Formula  System  Functional  Remark  Result
the reaction cyclo[CCH2CHCHCHCHCH2CH]* → cyclo[CCH2CHCHCHCHCHCH]* + H* on Al-terminated θ-CuAl2(001)  -  rev-vdW-DF2  this method missed its lab check  activation energy from the adsorbed reactant 0.96 eV
clean W(110)  reaction [C4H3N]H* + Hf(NMe2)4 → [C4H3N]Hf(NMe2)3* + HNMe2 (Hf(NMe2)4 = tetrakis(dimethylamido)hafnium) at a full inhibitor layer of pyrrole (bound by pyrrole → C4H4N* + ½ H2; 4.7 per nm²), less one molecule per cell,, supercell area 1.48 nm², p_gas = 10 Pa  transition-state theory on rev-vdW-DF2//r2SCAN+rVV10  not checked against measurements; with estimated vibrations  base-10 logarithm of the per-site net rate in s⁻¹ at 150 °C, assuming no competing reactions 2.5; base-10 logarithm of the per-site net rate in s⁻¹ at 250 °C, assuming no competing reactions 0.7; base-10 logarithm of the per-site net rate in s⁻¹ at 350 °C, assuming no competing reactions -0.5
Al-doped stepped Rh(211) (one substitutional dopant in the top plane)  -  rev-vdW-DF2  -  height of Al relative to the top atomic plane of the clean surface -0.03 Å; off-center displacement of Al 0.04 Å; nearest-neighbor Al–Rh distance 2.58 Å; Bader charge on Al 1.43 e; largest host-lattice atomic displacement u_max 0.03 Å
SiH3Br(ads) → SiH3(ads) + Br(ads) on TiSi(210) (Si termination, b < c < a setting)  -  RPBE//rev-vdW-DF2  it probably has a faster way to split  activation energy from the adsorbed reactant 0.04 eV; E_TS − E(gas-phase reactant) -0.60 eV
acidic B–N hydrolysis (cluster: B(OH)2-NHSiH3, model for: SiBN, etchant: aq. H3O⁺)  3 additional explicit water molecules, 1 M etchant, associative mechanism  PBE0-D3(BJ)/SMD//B3LYP-D4  this method missed its lab check; in ωB97M-V/SMD it lies below a neighboring minimum, so is no barrier from that side  relative free energy of the second transition structure (H transfer) at 25 °C, with the sum of the isolated reactants set to zero 20.4 kJ/mol
α-cristobalite SiO2(101) with 4.9 Si-CH3 per nm²  C atom (in C4H12N2Sn, which has no bond to the surface; bonded to 3 H and N; one of 4 alike) of reacted Sn(NMe2)4 (split into C7H21N3Sn (with CH3 from the slab, with no bond to the surface) and C2H6N (on Si)), coverage 0.61 per nm²  PBEsol ΔSCF on r2SCAN+rVV10 geometries  not checked against measurements; other products may be lower  carbon 1s binding energy minus that of carbon bonded to 3 hydrogen atoms and one nitrogen atom in gaseous Sn(NMe2)4 -0.94 eV
amorphous In-Ga-Zn oxide (In:Ga:Zn = 1:3:2)  Ga atom (bonded to 4 O; 3.67 Å from the defect) at interstitial H (charge -1; as a hydroxyl; nearest metals Ga at 2.4 Å, Zn at 2.5 Å, In at 3.1 Å, Ga at 3.4 Å and Zn at 3.7 Å)  r²SCAN  such values missed their lab check; a learned potential made the glass; it may ionize in a larger cell; metals trap two of the electrons, and in HSE06 such forms are almost never as stable as charge +1  ⁷¹Ga quadrupolar coupling constant C_Q -10.3 MHz; electric-field-gradient (EFG) asymmetry η 0.47
H-loss channel forming AlHBr⁻ in DEA to gaseous AlH2Br  -  PBE0-D3(BJ)//ωB97X-D3(BJ)  not checked against measurements  thermodynamic threshold (T = 0 K) 1.70 eV
zinc-blende Ge0.5Si0.5  lanthanum substituting for germanium (LaGe), ordered structure, charge state -1, off-center La resembling an interstitial–vacancy pair, free-carrier scattering neglected, defect concentration 1 × 10²⁰ cm⁻³  HSE06 (partly with r2SCAN force constants) + T-matrix and Boltzmann transport  the same calculation in r2SCAN missed its lab check on dopants that give free carriers; from a small supercell, whose images affect the defect strongly; the real, disordered material conducts heat much less well; rough, as an atom is too loosely held to be harmonic  mean inverse phonon lifetime at 0.5 THz from defect-induced force-constant changes alone 0.19 ns⁻¹; mean inverse phonon lifetime at 1 THz from defect-induced force-constant changes alone 12 ns⁻¹; mean inverse phonon lifetime at 1.5 THz from defect-induced force-constant changes alone 76 ns⁻¹; mean inverse phonon lifetime at 2 THz from defect-induced force-constant changes alone 150 ns⁻¹; mean inverse phonon lifetime at 3 THz from defect-induced force-constant changes alone 160 ns⁻¹; mean inverse phonon lifetime at 4 THz from defect-induced force-constant changes alone 140 ns⁻¹
bixbyite In2O3  tin substituting for indium (SnIn), S6 site of the In sublattice, net charge +1, 1x10^20 defects per cm^3, ignoring scattering by free electrons and holes  PBEsol (partly with r2SCAN force constants) + T-matrix and Boltzmann transport  the same calculation in r2SCAN missed its lab check on dopants that give free carriers; the defect's scattering is probably a little low  phononic thermal conductivity k_ph at 200 K 21.7 W/m-K; phononic thermal conductivity k_ph at 400 K 9.11 W/m-K; phononic thermal conductivity k_ph at 600 K 6.03 W/m-K
SiH3 adsorbed on bare Ru(0001)  coverage 0.99 per nm², intact  r2SCAN+rVV10  this method missed its lab check; at best metastable, as a reacted form is lower in r2SCAN+rVV10  energy of adsorption, negative when adsorption is favorable -3.75 eV
the gas-phase dissociative ionization e⁻ + SiH3(tBu) → SiH3 + tBu⁺ + 2 e⁻  -  r2SCAN-D4//ωB97X-D3(BJ)  not checked against measurements  thermodynamic threshold (T = 0 K) 9.72 eV
a-In–Ga–Zn–O with cation ratio In:Ga:Zn = 5:1:3  In atom (bonded to 6 O; to 5 O without the defect; 2.72 Å from the defect) at interstitial H (charge -1; as a hydroxyl; nearest metals Zn at 2.4 Å, Zn at 2.4 Å, In at 2.7 Å, In at 2.7 Å and Ga at 2.7 Å)  r²SCAN  not checked against measurements; a learned potential made the glass; it may ionize in a larger cell; metals trap two of the electrons, and in HSE06 such forms are almost never as stable as charge +1; without the cell's charged background, about 0.2 eV higher per unit of positive charge; with the core hole its sign may differ  initial-state contribution to the In 1s binding energy shift from the average over In atoms in the defect-free film 0.30 eV; In 1s binding energy shift in the initial-state approximation, relative to the same atom without the defect 0.33 eV
hydroxylated monoclinic HfO2(-111) surface (2.3 terminal OH/nm², 2.3 bridging OH/nm²)  surface Hf atom (bonded to 6 O, and to O of the adsorbate; 1.8 Å below the adsorbate-free surface's top heavy atom; one of 2 alike) beside the adsorbed product of the step OH* + MeSO3H → O3SMe* + H2O, at a coverage of 0.76/nm²  PBEsol ΔSCF on r2SCAN+rVV10 geometries  its lab check passed, but had no case like this; the product may have lower forms; less sure for a transition metal in a compound  E_B(Hf 4f7/2) − E_B(substrate Hf 4f7/2) 0.14 eV
aqueous complex formation ([Fe(NO3)(H2O)5]^2+ + NO3^- = [Fe(NO3)2(H2O)4]^+ + H2O)  ligand, in any protonation state: nitrate  LC-ωPBE-D3(BJ)/SMD//B3LYP-D4 with no outer waters  the same calculation in ωB97M-V/SMD missed its lab check; the method's mean absolute error on like measurements is 8.8 log units  log10 of the stability constant at 25 °C 1.9
CH on P's site in free-standing monolayer phosphorene  -  r2SCAN+rVV10  not checked against measurements  formation energy when neutral (from graphite, H2 gas and black P) 0.53 eV; formation energy when neutral (with P from the monolayer itself and the rest from the elements) 0.63 eV